Crystal & Symmetry & Method & Result \\
\hline
Tl$_2$SrPuCl$_8$ & P$\bar{1}$, No. 2 & r2SCAN+U & principal component of the electric field gradient at the thallium site 14.5 ×10²¹ V/m²; asymmetry parameter of the electric field gradient at Tl 0.12; principal component of the electric field gradient at the strontium site 6.64 ×10²¹ V/m²; asymmetry parameter of the electric field gradient at Sr 0.96; magnitude of e²qQ/h at the Sr site 49.0 MHz; frequency of the uppermost Sr NQR line 7.52 MHz \\
Sc$_3$RhGa$_3$ & C2/m, No. 12 & r2SCAN meta-GGA & Sc 3d orbital occupancy per atom 1.7; occupied Sc 3d band center relative to the Fermi level -1.59 eV; Rh 4d orbital occupancy per atom 8.4; occupied Rh 4d band center relative to the Fermi level -2.64 eV; Ga 4s orbital occupancy per atom 1.2; occupied Ga 4s band center relative to the Fermi level -6.57 eV \\